DFT results

1. Ba$_2$Pd$_2$Pt (Immm): r2SCAN meta-GGA interband ε$_2$ at 0.5 eV 42, interband ε$_2$ at 0.75 eV 30, interband ε$_2$ at 1 eV 24, interband ε$_2$ at 1.25 eV 18, interband ε$_2$ at 1.5 eV 14, interband ε$_2$ at 2 eV 12